First-principles data

HISS run on monoclinic Ga2O3, tellurium substitutional on oxygen (Te(O)), O site with 3 Ga ligands, mean bond length 1.91 Å, net spin moment 1 μB when the charge is +3 and 0 μB when it is +2 (remark: one charge is never the lowest (negative U); such values missed their lab check) finished: emission linewidth at 0 K for electron capture by the +3 charge state = 0.50 eV
ωB97M-V/SMD//B3LYP-D4 run on aqueous oxidation of the Si-Si bond of SiH3-SiH3 (a cluster model of silicon) by HO2⁻, 1 M etchant, +3 explicit H2O, multi-step oxidation (remark: this method missed its lab check; the change with temperature is unreliable) finished: ΔG‡ at 80 °C (maximum rise in G from the reactants or any prior minimum) = 58.9 kJ/mol, base-10 logarithm of the per-bond Eyring rate in s⁻¹ at 80 °C and an etchant concentration of 1 mol L⁻¹ = 4.1
r²SCAN+rVV10 run on non-crystalline HfO2 with an adsorbate-free surface, reaction SiMe3(NMe2) → SiMe3* + NMe2* (dissociative adsorption), calculated in a cell of 1.19 square nanometers (remark: one patch of a glass that a learned potential made; charges from the smooth valence density) finished: total Bader charge of the atoms that came from the gas (with the products adsorbed) = 0.28 e
r²SCAN with HSE06 band edges run on B4C (Cm), interstitial Al, in the growth that favours it most, with chemical potentials relative to the elements of -0.17 eV for Al (remark: a lower state may be missing; not checked against measurements) finished: formation energy in the +2 charge state with the Fermi level at the valence band maximum = 2.29 eV, formation energy in the +1 charge state with the Fermi level at the valence band maximum = 4.00 eV, formation energy in the 0 charge state with the Fermi level at the valence band maximum = 6.67 eV, formation energy in the -1 charge state with the Fermi level at the valence band maximum = 9.27 eV, formation energy in the -2 charge state with the Fermi level at the valence band maximum = 12.58 eV, formation energy in the -3 charge state with the Fermi level at the valence band maximum = 16.61 eV
DFT (PBEsol) run on hydroxylated α-Al2O3(0001) slab bearing 15.3 bridging OH per square nanometer of surface, band of the O-H stretch of hydrogen-bonded OH bonded to two Al (the higher in wavenumber of 2 such; one mode per cell) at the reacting site after the step O-H* + SiMe3(NMe2) → O-SiMe3* + HNMe2, cell covering 1.4 square nanometres (remark: not checked against measurements; the product may have lower forms; rough, from few k-points) finished: per-cell infrared absorption intensity summed over x and y in the surface plane = 760 km/mol
r2SCAN meta-GGA run on one Li interstitial in organosilicate glass (SiCOH) with one CH3 per Si, charge state q = +1, arithmetic mean over cells (remark: the glass is a bond-switching model) finished: Bader charge on the lithium (Li) atom at the migration transition state = 0.92 e, transition-state total magnetic moment for migration = 0 Bohr magnetons, nearest-neighbor distance of Li at the transition state of migration = 1.91 Å, strain energy of the glass at the transition state of migration = 0.68 eV
r²SCAN on r²SCAN+rVV10 geometries run on bare Mo(110) slab, Cl atom (in Cl2Mo; bonded to Mo, and to 2 Mo of the surface) of the adsorbed product of the step MoCl3* → MoCl2* + Cl* (earlier: MoCl5 dissociates at its bond to Cl, then the fragment gives Cl to the face), surface coverage 0.89 nm⁻² (remark: the product may have lower forms) finished: Cl Bader charge (ground state) = -0.66 e, Bader atomic charge q(Cl) in the core-hole final state, hole charge counted = -0.12 e, screening electrons gained by the adsorbate with the core hole (Bader count, which overstates charge transfer) = 0.67
ωB97M-V//ωB97X-D3(BJ) run on free-electron attachment to vapor-phase CF3CH=CF2 with dissociation into CF3CCF2 and H⁻, parent molecule: 1,1,3,3,3-pentafluoropropene (remark: not checked against measurements) finished: 0 K thermochemical limit for the reaction = 4.32 eV
HSE06 hybrid DFT run on beta-Si3N4 (P63/m), phosphorus substitutional on silicon next to an interstitial hydrogen atom (P(Si)–H(i)), M_tot = 1 μ_B at q = +1, M_tot = 0 μ_B at q = 0 (remark: it has rearranged away from the named sites; one charge is never the lowest (negative U); such barriers missed their lab check, and real ones can be far lower) finished: Marcus barrier for electron capture in charge state +1 = 2.15 eV, non-radiative hole-capture barrier by Marcus theory, starting from charge state 0 = 0.00 eV
r²SCAN+rVV10 run on fluorinated wz-ZnO(10-10), 11.9 F nm⁻², reaction Zn* + 2 F* + NH3(g) → Zn vacancy + ZnF2(NH3)(g) at a top Zn atom (originally bonded to 4 F and 1 O), simulation cell with a 1.34 nm² cross-section parallel to the surface (remark: not checked against measurements; the surface is metastable, as it has a lower form) finished: overall reaction energy, normalized per atom removed = 1.78 eV
PBEsol ΔSCF on r²SCAN+rVV10 geometries run on clean (100) surface of silicon with p(2×2) ordering of buckled dimers, C atom (bonded to 3 H and Al; one of 2 alike) of intact adsorbed AlMe2Cl, surface coverage 0.85 nm⁻² (remark: not checked against measurements; partly dissociated, with a bond stretched by over 18%; at best metastable, as a reacted form is lower) finished: C 1s photoelectron binding-energy shift ΔEb, taking C bonded to 3 H and Al in gaseous AlCl(CH3)2 as zero = -1.68 eV
CCSD(T)//ωB97X-D3(BJ) run on gas-phase dissociative electron attachment e⁻ + tBuNH2 → tBu + NH2⁻, parent molecule: tert-butylamine (remark: not checked against measurements) finished: 0 K thermochemical limit for the reaction = 2.90 eV
RPBE on r²SCAN geometries run on Mo-for-Ti substitution in amorphous TiSi, sample mean, one value per site (remark: not checked against measurements; a learned potential made the glass) finished: E_sub with μ_Mo and μ_Ti set to the bulk elements = 0.72 eV
r²SCAN+rVV10 run on Cu(111) (clean surface), reaction [C4H9S]* + CoCp2 → C5H5* + [C4H9S]Co(C5H5) (CoCp2 = bis(cyclopentadienyl)cobalt) at a full inhibitor layer of butanethiol (bound by BuSH → C4H9S* + ½ H2; 6.1 per nm²), less one molecule per cell,, cell footprint 1.48 nm² (remark: not checked against measurements; the separated products may be too high) finished: overall reaction energy, separated reactants to separated products = 2.13 eV
HSE06 on r²SCAN geometries run on amorphous In-Ga-Zn oxide (In:Ga:Zn = 2:1:3), Zn atom (bonded to 4 O at 1.92 to 2.07 Å) (the 2nd highest in coupling of 3 such), defect-free, quenched sample 2 (remark: such values missed their lab check; a learned potential made the glass) finished: ⁶⁷Zn NQCC (C_Q) = 20.4 MHz
r²SCAN+rVV10 run on hydrogenated amorphous SiC with 42 atomic percent hydrogen (simulated as Si40C44H60), reaction Si-CH3 + H2O → Si-OH + CH4 of one molecule with one Si-CH3 bond, at one 1.88 Å bond picked for a low transition state, with the attacked Si bonded to 2 C and 2 Si, and the leaving C to 3 H and 1 Si at angles of 108°, 109° and 114° to the bond, with the molecule beside it, before it reacts (remark: the glass is a bond-switching model) finished: distance between the attacked Si and the leaving C = 1.88 Å, Si(attacked)–O(molecule) distance = 4.28 Å, d(O_molecule–H_transferred) = 0.97 Å, internuclear distance r from the migrating H to the leaving-group C = 4.29 Å